Task: estimate the r2SCAN meta-GGA result for the (001) surface plane of CoYN (#131).
Answer: work function 2.59 eV

Task: estimate the r2SCAN meta-GGA result for Ir3Os3SrBa2B6 (#119).
Answer: density 9.84 g/cm³, energy above competing phases 25 meV/atom, cohesive energy 6.37 eV/atom and states at Fermi level 0.48 per eV per atom

Task: estimate the DFT (PBEsol) result for Ag2BeSiO4 (I-4).
Answer: bulk modulus 141 GPa

Task: estimate the DFT (PBEsol) result for Hf4RhN2 (I4/mmm).
Answer: shear modulus 87 GPa and Young's modulus 229 GPa

Task: estimate the HSE06 with spin-orbit coupling result for IrRuBiTeSeS (#4).
Answer: overall share of the conduction edge's spins on one axis in HSE06 73 %, valley splitting of the valence edge in HSE06 0.000 meV and excess of the least direct gap over the band gap with spin-orbit coupling in HSE06 0.73 eV

Task: estimate the r²SCAN+rVV10 result for SnS (#166).
Answer: density 4.79 g/cm³ and cohesive energy 3.69 eV/atom
Experiment gives SnS (Pnma) a cohesive energy of 682 kJ/mol (heats of formation). Experiment gives SnS (herzenbergite, Pnma) a density of 5.22 g/cm³.

Q: What does r²SCAN+rVV10 give for the (10-1) surface plane of Sn4In8Cd4AsP15 (#8)?
A: The surface energy is 0.83 J/m2.

Task: estimate the Boltzmann equation in the hybrid HSE06 result for Sn5Ge (#68) (temperature: 300).
Answer: mean lattice thermal conductivity at 300 K by the Boltzmann equation in HSE06 10.08 W/(m K), lattice thermal conductivity in its worst direction at 300 K by the Boltzmann equation in HSE06 8.58 W/(m K), ratio of the best direction's lattice thermal conductivity to the worst's at 300 K by the Boltzmann equation in HSE06 1.26 and mean width of the phonons, as a share of their frequency, in HSE06 at 300 K 0.8 %

Task: estimate the AMSET without the carriers' screening of phonons (r²SCAN's bands fitted to HSE06's, with spin-orbit coupling) result for InKSb4 (#43) (temperature: 300, bands: hse06, carriers: electrons, doping: 19).
Answer: Seebeck coefficient with 10¹⁹ electrons per cm³ at 300 K by AMSET -170 μV/K, peak power factor with electrons at 300 K by AMSET 15.8 μW/(cm K²), peak power factor with electrons at 300 K by AMSET along the best axis 23.4 μW/(cm K²), ratio of the best axis's peak power factor with electrons at 300 K by AMSET to the worst axis's at that doping 2.7 and peak figure of merit with electrons at 300 K for an assumed lattice 0.28

Q: What does HSE06 hybrid DFT give for Ca10Sr5Li2Si4S18 (#166)?
A: The computed band gap is 1.44 eV.

Task: estimate the HSE06 hybrid DFT result for Ba3Al2ThO8 (P21).
Answer: computed band gap 6.06 eV

Task: estimate the r2SCAN meta-GGA result for ZnPt2Ba2 (#139).
Answer: mean ε2 of the transitions between bands from 800 to 2500 nm 5.8, mean absorption of a small sphere in water from 700 to 1350 nm 7.5 μm² per μm³ and mean absorption of a small sphere in water from 400 to 700 nm 18.6 μm² per μm³

Q: What does r2SCAN meta-GGA give for Sn2Ru4NbY (#123)?
A: The volume is 16.8 Å³/atom.

Task: estimate the r²SCAN+U result for CuPd3O4 (Pnnm).
Answer: volume 12.1 Å³/atom

Task: estimate the r²SCAN+rVV10 result for SbNOF6 (#205).
Answer: volume 13.4 Å³/atom

Q: What does r²SCAN+rVV10 give for Bi4Pb7Te11Se2 (#164)?
A: The energy of formation is -0.42 eV/atom.